Computed values

## β-Ga$_2$O$_3$(-201) capped with amorphous SiO$_2$, O vacancy (charge +2; 1.3 Å into the amorphous SiO2 from the interface; nearest its centre are O at 2.6 Å, O at 2.7 Å and Si at 2.9 Å) in a stack
PBEsol on HSE06 geometries results
remark: atoms' shifts narrowly missed their lab check; one small model of the interface; includes a wider rearrangement of the stack; atoms move off their sites
initial-state Ga 2p binding-energy shift caused by the defect (one atom 3.9 Å from the defect's centre): 0.49 eV
initial-state O 1s binding-energy shift caused by the defect (one atom 4.0 Å from the defect's centre): 0.62 eV
initial-state Ga 2p binding-energy shift caused by the defect (one atom 4.0 Å from the defect's centre): 0.73 eV
initial-state Si 2p binding-energy shift caused by the defect (one atom 4.1 Å from the defect's centre): 0.41 eV

## Al$_2$SiO$_5$ on (0001) GaN, Ga dangling bond (backed by three N) (charge 0; spin moment 1 μB; 0.8 Å into the GaN from the interface at the Ga face (0001) of GaN; nearest its centre are Ga at 0.0 Å, N at 2.0 Å and N at 2.0 Å) in a stack
PBEsol on HSE06 geometries results
remark: atoms' shifts narrowly missed their lab check; one small model of the interface
initial-state Ga 2p binding-energy shift caused by the defect (one atom 0.0 Å from the defect's centre): 0.18 eV
initial-state N 1s binding-energy shift caused by the defect (one atom 2.0 Å from the defect's centre, the 3rd highest in value of 3 sorts there): -0.09 eV
initial-state N 1s binding-energy shift caused by the defect (one atom 2.0 Å from the defect's centre, the 2nd highest in value of 3 sorts there): 0.08 eV
initial-state N 1s binding-energy shift caused by the defect (one atom 2.0 Å from the defect's centre, the highest in value of 3 sorts there): 0.18 eV
initial-state O 1s binding-energy shift caused by the defect (one atom 3.1 Å from the defect's centre): 0.28 eV
initial-state Ga 2p binding-energy shift caused by the defect (mean over 3 atoms 3.2 Å from the defect's centre, the lower in value of 2 sorts there): -0.01 eV

## a-Al$_2$O$_3$/a-InGaZnO$_4$ stack, O vacancy with added F (charge +1; 6.3 Å into the amorphous InGaZnO4 from the interface; nearest its centre are F at 0.0 Å, Ga at 2.0 Å and Zn at 2.2 Å) in a stack
PBEsol on HSE06 geometries results
remark: atoms' shifts narrowly missed their lab check; one small model of the interface
initial-state Ga 2p binding-energy shift caused by the defect (one atom 2.0 Å from the defect's centre): 0.44 eV
initial-state Zn 2p binding-energy shift caused by the defect (one atom 2.2 Å from the defect's centre): 0.43 eV
initial-state In 3d binding-energy shift caused by the defect (one atom 2.3 Å from the defect's centre): 0.40 eV
initial-state Ga 2p binding-energy shift caused by the defect (one atom 2.5 Å from the defect's centre): 0.44 eV
initial-state O 1s binding-energy shift caused by the defect (one atom 2.6 Å from the defect's centre, the lower in value of 2 sorts there): 0.23 eV
initial-state O 1s binding-energy shift caused by the defect (one atom 2.6 Å from the defect's centre, the higher in value of 2 sorts there): 0.51 eV

## a-HfO$_2$/a-InGa$_3$Zn$_2$O$_8$ stack, Ga vacancy with added 3 H (charge +3; spin moment 1 μB; 2.4 Å into the amorphous InGa3Zn2O8 from the interface; nearest its centre are In at 1.2 Å, O at 1.4 Å and H at 2.0 Å) in a stack
PBEsol on HSE06 geometries results
remark: atoms' shifts narrowly missed their lab check; one small model of the interface; includes a wider rearrangement of the stack; an unsure alignment; atoms move off their sites
initial-state Ga 2p binding-energy shift caused by the defect (one atom 4.8 Å from the defect's centre): 0.31 eV
initial-state O 1s binding-energy shift caused by the defect (one atom 5.0 Å from the defect's centre): -0.43 eV
initial-state O 1s binding-energy shift caused by the defect (one atom 5.9 Å from the defect's centre): 0.38 eV